DFT results

DFT-HSE06 predicts that a (100)-oriented tetragonal CuPtZr4 surface [I422] (13.3 Å thick) has a near-Fermi-level density of states (DOS, window half-width ≈ 0.2 eV) of 0.852 states/eV per atom.
DFT-HSE06 gives tetragonal Ir4Sc5Mg [P4/mmm] a near-Fermi-level density of states (DOS, window half-width ≈ 0.2 eV) of 0.256 states/eV per atom.
MGGAC predicts that a (001)-oriented orthorhombic Zn3Ir2Ca3 surface [Cmcm] (22.2 Å thick) has a near-Fermi-level density of states (DOS, window half-width ≈ 0.2 eV) of 0.293 states/eV per atom.
v2-sregTM gives a (110)-oriented tetragonal NiMoTi2 surface [P4/mmm] (6.6 Å thick) a near-Fermi-level density of states (DOS, window half-width ≈ 0.2 eV) of 1.162 states/eV per atom.
OFR2 gives monoclinic Cr2Ti2C3 [C2/m] a near-Fermi-level density of states (DOS, window half-width ≈ 0.2 eV) of 0.677 states/eV per atom.
DFT-PBEsol gives a (001)-oriented monoclinic CuRbTe3 surface [C2/c] (7.7 Å thick) (remark: doubtful) a near-Fermi-level density of states (DOS, window half-width ≈ 0.2 eV) of 0.518 states/eV per atom.
N12 predicts that a slab model of the (100) surface of SnAg3 (~9 Å thick ({11-20} of the parent hexagonal lattice), outermost Ag replaced by Au) (remark: doubtful) has a near-Fermi-level density of states (DOS, window half-width ≈ 0.2 eV) of 0.464 states/eV per atom.
DFT-r2SCAN predicts that the (110) surface of Ba4MgIn [P4/mmm] (6.0 Å film) (remark: doubtful) has a near-Fermi-level density of states (DOS, window half-width ≈ 0.2 eV) of 1.146 states/eV per atom.